First-principles data

We ran DFT (r2SCAN) on the nearest metal to an H on metal at an O vacancy holding one H (charge -1; with two electrons trapped on metals) in amorphous Ga2O3 (remark: such values missed their lab check; a learned potential made the glass; some sites aren't minima in HSE06; some sites include a lasting rearrangement of the glass) and found that its average absolute value of e²qQ/h (C_Q) for ⁷¹Ga at 24 such sites occupied by gallium is 25.1 MHz, its minimum absolute ⁷¹Ga quadrupolar coupling constant C_Q among 24 sites where that atom is Ga is 11.3 MHz, its absolute ⁷¹Ga C_Q (highest of 24 sites where that metal is Ga) is 47.2 MHz, its site-to-site variation (1σ) in the magnitude of the ⁷¹Ga nuclear quadrupole coupling constant C_Q among 24 gallium sites is 9.0 MHz, its mean ⁷¹Ga NQCC magnitude C_Q, averaged over the 7 sites bonded to 3 O and 1 H is 23.7 MHz and its mean ⁷¹Ga NQCC magnitude C_Q, averaged over the 16 sites bonded to 4 O and 1 H is 25.4 MHz.

When the nearest metal to an H on metal at an O vacancy holding two H (charge +2) in amorphous Ga-Zn oxide (Ga:Zn = 1:1) is calculated with HSE06 on r2SCAN geometries (remark: such values missed their lab check; a learned potential made the glass; some sites include a lasting rearrangement of the glass), the average absolute value of e²qQ/h (C_Q) for ⁷¹Ga at 7 such sites occupied by gallium is 17.2 MHz, the minimum absolute ⁷¹Ga quadrupolar coupling constant C_Q among 7 sites where that atom is Ga is 10.8 MHz, the absolute ⁷¹Ga C_Q (highest of 7 sites where that metal is Ga) is 26.7 MHz and the site-to-site variation (1σ) in the magnitude of the ⁷¹Ga nuclear quadrupole coupling constant C_Q among 7 gallium sites is 5.5 MHz.